When an O atom (neighbours In at 2.15 Å (which has 5 O), In at 2.23 Å (5 O), In at 2.27 Å (6 O), In at 2.27 Å (6 O)) in amorphous indium gallium zinc oxide with an atomic ratio of In:Ga:Zn = 2:1:1 (undefected host, quenched structure no. 7, broadening width 1 eV, energies corrected to reproduce the experimental peak in ZnO) is calculated with r2SCAN with half a core hole (remark: not checked against measurements; a learned potential made the glass), the oxygen K-edge photoabsorption cross section at peak 1 of 4 is 1.23 Mb, the X-ray absorption cross-section σ at the 2nd of 4 O K-edge peaks is 0.90 Mb, the O K-edge XANES peak cross-section (peak 3 of 4) is 0.87 Mb and the peak absorption cross section σ_peak at the oxygen K edge (4th peak out of 4) is 0.44 Mb.
We ran DFT-PBEsol on a cluster of 5 Pd atoms on the bare RuAl(110) surface (without surface reaction) (remark: the same calculation in r2SCAN+rVV10 missed its lab check) and found that its total energy difference, heaped or upright configuration minus flat-lying configuration is 1.48 eV.
When the 3rd TS of W-O scission in WO3 wet etching (etchant H3PO4, water solvent, cluster model WO2(OH)-OWO2OH) (1 further explicit water, etchant at 1 mol/L, a path on which the metal first binds the new group; at this point: W-O breaks) is calculated with B3LYP-D4/C-PCM, the W(central)–O(leaving) bond length is 3.156 angstrom and the imaginary-mode frequency ν_i (magnitude) is 60 1/cm.
We ran HSE06 ΔSCF on r2SCAN+rVV10 geometries on a Mo atom (in MoO2; bonded to 2 O, and to 3 O of the surface) of the adsorbed product of the step O-H* + O-MoO2Cl* → (O)2MoO2* + HCl (earlier: MoO2Cl2 binds at O-H and loses Cl as HCl) on hydroxylated m-HfO2(001) at a bridging OH coverage of 7.6 nm⁻² (adsorption density 0.95 nm⁻²) (remark: not checked against measurements; the product may have lower forms; less sure, as electrons probably drifted into a level that the hole pulls down; less sure for a transition metal in a compound) and found that its E_B(Mo 3d5/2) − E_B(Mo 3d5/2, Mo bonded to 2 O and 2 Cl in MoO2Cl2 gas) is -1.98 eV.
We ran RPBE at r2SCAN's lattice on the (H_i–O_P) defect complex in zincblende GaP (charge +2, Cs symmetry, local vibrational mode: the 2nd highest of 4, a bend or wag of H across its bond to O) and found that its harmonic mode frequency ω (64-site supercell, Brillouin zone sampled at one point) is 955 1/cm.
We ran DFT-PBEsol on the Ca_C defect in 4H-SiC (space group P6_3mc) (4H structure, Ca displaced from the hexagonal carbon site on relaxation, defect charge +2) (remark: rough, as its electronic state depends on the k-points) and found that its Ca–Si distance for the 2 nearest Si atoms among the neighbors of Ca and of its initial site is 2.36 angstrom, its spring constant for stretching between calcium and each of the 2 closest silicon atoms adjacent to it or to its initial position is 12.4 eV/Å², its Ca–C distance for the 2 nearest C atoms among the neighbors of Ca and of its initial site is 2.49 angstrom, its spring constant for stretching between calcium and each of the 2 closest carbon atoms adjacent to it or to its initial position is 2.5 eV/Å², its Ca–C distance (3rd to 4th nearest C among the neighbors of Ca and of its initial site) is 2.54 angstrom and its k_stretch(Ca–C) for the 3rd–4th closest C to Ca among those adjacent to it or to its initial site is 1.9 eV/Å².
When w-ZnO:Ca with Ca at 50% of cation sites (zero external stress, random alloy modelled by one Zn24Ca24O48 SQS) is calculated with DFT-r2SCAN (remark: not checked against measurements), the squared thickness-mode coupling factor k_t² is 33.0 %.
We ran DFT-HSE06 on the (H_i–C_Ge) defect complex in Ge-I (at the measured lattice, charge 0, spin 1/2, about C3v symmetry, nucleus: Ge with 4 Ge at 2.43 to 2.45 Å, 3.78 Å from the atom with the most spin, mean of 3 alike) and found that its Voronoi spin population of the atom is 0.034 electrons, its site-projected net spin of s character (PAW sphere) is 0.005 electrons, its integrated p spin density inside the atomic PAW sphere is 0.013 electrons and its N_d↑ − N_d↓ in the atom's PAW sphere is 0.002 electrons.
When near-interfacial V_O defect with one N atom added, a-Al2O3 on a-InGaZnO4 (in the amorphous Al2O3, 1.4 Å away from interface 2) is calculated with DFT-HSE06 (remark: one site in one model; the passivant doesn't stay bonded at the defect; includes a wider rearrangement of the stack; an unsure charge correction; this method missed its lab check), the ε(+5/+4) − E_VBM, a-InGaZnO4 is 1.34 eV and the ε(+4/0) − E_VBM, a-InGaZnO4 is 1.74 eV.
We ran r2SCAN+rVV10//rev-vdW-DF2 on Mo(CH2CHCH2)Cp(CO)2 adsorbed on Mo(321) precovered with 10.8 H per nm² (1.67 nm² surface supercell) (remark: the same calculation in rev-vdW-DF2 missed its lab check on clean surfaces; an adsorbate's ring lies on the surface, and has nearly left its metal) and found that its adsorption energy, with more negative values meaning stronger binding is -3.57 eV.
We ran r2SCAN ΔSCF on an O atom (neighbours Ga at 1.85 Å (which has 4 O), Ga at 1.94 Å (5 O), In at 2.09 Å (5 O); 2.83 Å from the defect) at an O vacancy holding one H (charge +1; as H on metal; the missing O was bonded to 3 In; nearest metals In at 2.2 Å, In at 2.5 Å, In at 2.6 Å, In at 2.8 Å and Ga at 3.0 Å) in amorphous In-Ga oxide (In:Ga = 3:1) (remark: not checked against measurements; a learned potential made the glass; without the cell's charged background, about 0.2 eV higher per unit of positive charge) and found that its E_B(O 1s) − ⟨E_B(O 1s, defect-free film)⟩ is 0.55 eV.
We ran DD-PBE0 on HSE06 geometries on the (v_C–O_C) defect complex in diamond (C) (charge +1, spin 1/2, about Cs symmetry, nucleus: C with 4 C at 1.54 to 1.56 Å, 4.4 Å from the atom with the most spin) (remark: may be spin-contaminated) and found that its ¹³C Fermi contact term a is -17.2 MHz, its b(¹³C) (where A∥ = a + 2b) is -3.10 MHz and its Voronoi spin population of the atom is -0.025 electrons.
We ran ωB97X-D3(BJ) on the reaction of Si(OCH3)4 with HCOOH to form Si(OCH3)3(OCHO) and CH3OH in the gas phase and found that its Si–O internuclear separation for the new bond in the first-listed product is 1.68 angstrom, its Mayer bond order of the first product's new silicon–oxygen bond is 1.07, its Hirshfeld stockholder charge on the first product's silicon atom is 0.57 e, its H–O internuclear separation for the new bond in the second-listed product is 0.96 angstrom and its Mayer bond order between the newly bonded H and O atoms in the second product is 0.98.
When a free-standing (100) slab, 1.1 nm thick, of tetragonal Al2Cu (space group I4/mcm) (11 atomic planes, both surfaces truncated at the Al plane 1.09 Å above the next Al plane, ordered array of 3.5 N adatoms per nm² on the upper surface) is calculated with DFT-r2SCAN (remark: partly reconstructed from the ideal cut), the relaxed interlayer distance between layers 1 and 2 from the top is 1.019 angstrom, the relaxed interlayer distance between layers 2 and 3 from the top is 0.709 angstrom and the relaxed interlayer distance between layers 3 and 4 from the top is 1.205 angstrom.
When an additional F atom in a-Cu50Ta50 (mean across simulation boxes, uncorrected for zero-point motion) is calculated with PBEsol on rescaled r2SCAN geometries (remark: not checked against measurements; a learned potential made the glass), the solution energy per atom at the most stable site relative to F2 gas is -2.25 eV.
When SnS-type Janus monolayer SnGeTe2 having Ge–Te atoms on the top face and Sn–Te atoms on the bottom face (coherent switching, fixed cell) is calculated with r2SCAN+rVV10 (remark: not checked against measurements), the ferroelectric switching barrier is 90.74 meV per 4-atom cell.
We ran r2SCAN on HSE06 geometries on the (v_Sn–Ta_Sn) defect complex in tetragonal rutile SnO2 (charge -2, spin 1/2, about C1 symmetry, nucleus: Sn with 6 O at 1.93 to 2.12 Å, 2.1 Å from the atom with the most spin) (remark: the isotropic part lacks core polarization) and found that its isotropic ¹¹⁹Sn hyperfine coupling constant A_iso is 173 MHz and its ¹¹⁹Sn dipolar hyperfine coupling T (A∥ = a_iso + 2T) is 6.10 MHz.
When vacancy-mediated migration of Sn in hexagonal VN (space group P-6m2) (substituting for N, as a complex with a vacant N site) is calculated with optB86b-vdW on r2SCAN geometries (remark: not checked against measurements; a structure wasn't relaxed in its final electronic state; an upper bound; activation energies built on it missed their lab check), the activation energy for migration within the (001) plane is 3.62 eV, the upper bound on the 3D migration barrier is 4.03 eV and the maximum saddle-point energy of the dopant-moving jumps, with the lowest dopant–vacancy pair as zero is 2.41 eV.
We ran PBEsol on r2SCAN geometries on La on Mo's site in MoSi2 (space group I4/mmm) (rich limits set by the pure elements or spontaneous vacancies, ignoring other compounds) (remark: not checked against measurements; may not be converged with the cell's size) and found that its solution energy of La under Mo-rich conditions, relative to bulk La is 6.59 eV and its solution energy of La under Si-rich conditions, relative to bulk La is 4.79 eV.
We ran LAK on r2SCAN geometries on a Zn atom (bonded to 4 O; 3.93 Å from the defect) at interstitial H (charge +1; as a hydroxyl; nearest metals Ga at 2.3 Å, Zn at 2.6 Å, Zn at 2.6 Å, Ga at 3.0 Å and Zn at 3.3 Å) in amorphous Ga-Zn oxide (Ga:Zn = 2:1) (remark: such values missed their lab check; a learned potential made the glass) and found that its ⁶⁷Zn quadrupole coupling constant (C_Q) is 24.7 MHz.
When an O atom (bonded to 2 In and 1 Ga; 3.80 Å from the defect) at interstitial H (charge -1; as H on metal; nearest metals In at 1.8 Å, In at 2.0 Å, Ga at 2.7 Å, In at 3.5 Å and In at 3.6 Å) in amorphous In-Ga oxide (In:Ga = 2:1) is calculated with DFT-r2SCAN (remark: such values missed their lab check; a learned potential made the glass; usually not the lowest form at this charge; includes a lasting rearrangement of the glass), the ¹⁷O quadrupolar coupling constant C_Q is 5.22 MHz and the asymmetry η_Q of the quadrupole coupling tensor is 0.27.
When the band of the C-C stretch of CH bonded to two C and two Ru (mixed with the bend of CH bonded to two C and two Ru; C-C stretch of CH bonded to two C and Ru; one mode per cell) at the reacting site after the step RuCp2 → C10H9Ru* + H* (RuCp2 dissociates at a C-H bond of a ring) on Ru(0001)-(2×2)-O (hcp hollow, 1/4 ML) (1.0 nm² supercell) is calculated with DFT-PBEsol (remark: not checked against measurements; the product may have lower forms), the out-of-plane IR intensity per cell is 1.0 km/mol.
We ran r2SCAN+rVV10 on the reaction O-H* + O-Zn(OH)* → (O)2Zn* + H2O (condensation; following O-H* + ZnMe2 → O-ZnMe* + CH4 and then O-ZnMe* + H2O → O-Zn(OH)* + CH4; the grafted Zn is bonded to one O and two OH of the surface) on hydroxylated α-Al2O3(0001), with 15.3 bridging OH per nm² (1.37 nm² surface cell) (remark: not checked against measurements) and found that its reaction energy to the separated products is 2.34 eV, its best-site reaction energy to the separated products is 1.06 eV, its ΔE to the adsorbed products (before desorption) is 0.95 eV and its energy of desorption of the volatile reaction product is 1.39 eV.
When the reaction AlCl* → Al* + Cl* on Al/Rh-terminated RhAl(110) precovered with 7.9 P per nm² (1.01 nm² surface supercell) is calculated with harmonic transition-state theory on rev-vdW-DF2 (remark: this method missed its lab check on clean surfaces' barriers; the layer has a lower arrangement that the search missed; the barrier may be too high, as the path starts above the reactants' lowest state; the surface itself rearranges; counts from the reactant's rearranged layer; the top may be too high, as its layer is in a higher form than the reactant's; the search may have missed a lower arrangement of the layer), the log10 of the reactive sticking coefficient at 300 °C is -2.2.